Simulation summary

## rutile GeO2 in P4_2/mnm, tetragonal, Ga_{Ge}-Ga_{Ge} associate, charge 0, spin 1, about Cs symmetry, nucleus: Ge with 6 O at 1.82 to 1.93 Å, 1.93 Å from the atom with the most spin
r2SCAN on HSE06 geometries results
C_Q(⁷³Ge): 17.4 MHz
∫(ρ↑ − ρ↓) dV over the atom's Voronoi cell: -0.009 electrons

## wurtzite GaN in P6_3mc, hexagonal, Ge_{Ga}-Mn_{Ga} associate, charge +1, spin 2, about C1 symmetry, nucleus: Ge with 4 N at 1.85 to 1.89 Å, part of the defect, 3.24 Å from the atom with the most spin
DD-PBE0 on HSE06 geometries results
C_Q(⁷³Ge): 9.69 MHz
∫(ρ↑ − ρ↓) dV over the atom's Voronoi cell: 0.010 electrons

## A-La2O3, Ge_{La}-v_{La} associate, charge -1, spin 1/2, about C1 symmetry, nucleus: Ge with 4 O at 1.76 to 1.79 Å, part of the defect, 3.37 Å from the atom with the most spin
HSE results
remark: this charge is never the stable one
C_Q(⁷³Ge): -19.8 MHz
asymmetry of the EFG tensor: 0.74
∫(ρ↑ − ρ↓) dV over the atom's Voronoi cell: -0.002 electrons
PAW-sphere s spin population of the atom: -0.001 electrons
net p-electron spin within the atom's projector augmented-wave sphere: -0.001 electrons
d contribution to the site's PAW-sphere spin magnetisation: 0.001 electrons

## C in Fd-3m, cubic, Ge_{C}-Mg_{C} associate, charge -1, spin 1/2, about Cs symmetry, nucleus: Ge with 4 C at 1.86 to 2.01 Å and 1 Mg at 2.25 Å, part of the defect, 2.01 Å from the atom with the most spin
PBEsol on HSE06 geometries results
C_Q(⁷³Ge): -36.1 MHz
∫(ρ↑ − ρ↓) dV over the atom's Voronoi cell: 0.015 electrons

## 2H-AlN, Ge_{Al}-Ge_{Al} associate, charge -1, spin 1/2, about Cs symmetry, nucleus: Ge with 3 N at 2.02 to 2.04 Å, part of the defect, 2.81 Å from the atom with the most spin
DD-PBE0 on HSE06 geometries results
remark: this charge is never the stable one
C_Q(⁷³Ge): 46.4 MHz
∫(ρ↑ − ρ↓) dV over the atom's Voronoi cell: 0.094 electrons